Al2GaN2As (P3m1) was studied in DFT-PBEsol, where its bulk modulus equals 121 GPa. Within DFT-PBEsol, BaAs2N (C2/m) is found to have a bulk modulus of 48 GPa. Within PET-MAD-S 1.6+D3(BJ) (machine-learned potential), TlClBr2 (P1) is found to have a bulk modulus of 13 GPa. Within PET-OMat-S (machine-learned potential), Pt3Ni2Cu (P4/mmm) is found to have a bulk modulus of 202 GPa. Within PET-MAD-S 1.6 (machine-learned potential), MoGaN2 (P3m1) is found to have a bulk modulus of 223 GPa. Within DFT-PBEsol, Ta2Nb4Mo5W (I4/mmm) is found to have a bulk modulus of 241 GPa. Within MACE-MPA-0 (machine-learned potential), ZrNiSn (P63mc) is found to have a bulk modulus of 125 GPa. Within DFT-PBEsol, ordered GaP0.2As0.6Sb0.2 (Imm2) is found to have a bulk modulus of 68 GPa. Mg3TlN (Pm-3m) was studied in PET-OMAD-S (machine-learned potential), where its bulk modulus equals 73 GPa. NbWV4 (F-43m) was studied in DFT-HSE06, where its bulk modulus equals 242 GPa. Cu2TiSTe2 (C2/m) was studied in DFT-PBEsol, where its bulk modulus equals 54 GPa. Within DFT-PBEsol, Ba3MgN2O (P4/mmm) is found to have a bulk modulus of 60 GPa. Within N12, In2Al5As4Sb3 (R3m) is found to have a bulk modulus of 58 GPa. Ba4Hf3O10 (I4/mmm) was studied in DFT-PBEsol, where its bulk modulus equals 143 GPa. Al5As2Bi3 (R3m) was studied in PET-OMat-S (machine-learned potential), where its bulk modulus equals 47 GPa. Within DFT-PBEsol, Hf4Sn2Bi5Sb (Fmm2) is found to have a bulk modulus of 87 GPa. CsHS3 (P21) was studied in DFT-HSE06, where its bulk modulus equals 7 GPa. Within DFT-PBEsol, Y2ScInN4 (Pmm2) is found to have a bulk modulus of 180 GPa. ordered Hg0.5Zn0.5S (Cm) was studied in PET-OMat-S (machine-learned potential), where its bulk modulus equals 58 GPa. Within DFT-PBEsol, Mg2CdHg4Te7 (R3m) is found to have a bulk modulus of 40 GPa. Within rVV10, Hf2WS3Se3 (P3m1) is found to have a bulk modulus of 40 GPa. Within GFN1-xTB (tight binding), Al3PAs2 (Cmc21) is found to have a bulk modulus of 68 GPa. Within DFT-PBEsol, MgScPt2Ga2 (P-3m1) is found to have a bulk modulus of 125 GPa. Within Stillinger-Weber (force field), ordered Cd0.8Zn0.2S0.8Se0.2 (R3m) is found to have a bulk modulus of 64 GPa.